Simulation summary

crystal  space group  system  observed  functional  remark  result
Ti₄As₂O₁₁  C2/c, monoclinic  -  -  derived from a search for surface states (r2SCAN)  -  share of the crystal's semilocal gap that the face keeps 82 %
calcium copper selenide (CaCu₃Se₃)  R3̄, rhombohedral  -  -  r2SCAN+rVV10  -  volume 19.9 Å³ per atom
Sc-Au-Tl compound Sc₂Au₂Tl  P4/mbm, tetragonal  (100) surface  -  r2SCAN+rVV10  -  work function 4.33 eV
Ca₅Sb₂Te₂  C2/m, monoclinic  -  -  HSE06  -  theoretical least direct gap 1.12 eV
molybdenum oxide (Mo₉O₂₆)  P2/c, monoclinic  -  Mo9O26 (phase not stated): formation enthalpy = -6531 kJ/mol  HSE06  -  formation energy -1.90 eV per atom
α-titanium aluminium carbide 312  -  -  -  r2SCAN+rVV10  -  magnetic moment 0.00 μB per atom
Ca4S3  R-3m  -  -  vdW-DF3-opt2  -  formation energy -1.95 eV per atom
PbSb₂Te₄  R3̄m, rhombohedral  -  -  HSE06  -  theoretical band gap 0.61 eV
strontium iron iridium oxide (Sr₂FeIrO₆)  P1̄, triclinic  V_O⁰ defect  -  r2SCAN with the RPA's correction  -  energy of a vacancy of O with the RPA's correction 3.17 eV
manganese aluminum chromium sulfide (Mn₂AlCr₃S₈)  R3̄m, rhombohedral  -  -  r²SCAN  -  volume 18.5 Å³ per atom
iron iridium oxide (FeIrO₄)  I4₁md, tetragonal  -  -  r²SCAN  -  volume 10.3 Å³ per atom
Ta-W compound TaW  Cmmm, orthorhombic  (010) surface  -  the study of adsorption in BEEF-vdW (on RPBE's structures)  -  spread of the adsorption energy of O over BEEF-vdW's ensemble 0.17 eV; spread of the adsorption energy of N over BEEF-vdW's ensemble 0.15 eV; spread of the adsorption energy of N less that of O over BEEF-vdW's ensemble 0.21 eV
scandium vanadium tungsten oxide (Sc₈V₇WO₃₂)  P1, triclinic  -  -  r²SCAN  the magnetic order is undecided  magnetic moment 0.00 μB per atom
chalcopyrite BeSiSb2  I-42d  -  -  HSEsol  -  theoretical band gap 0.85 eV
Ho-Ni-Bi compound Ho₆NiBi₂  P6̄2m, hexagonal  -  -  r²SCAN  -  volume 27.1 Å³ per atom
potassium copper zirconium sulfide (K₂Cu₂ZrS₄)  C2/m, monoclinic  -  -  r²SCAN  -  magnetic moment 0.00 μB per atom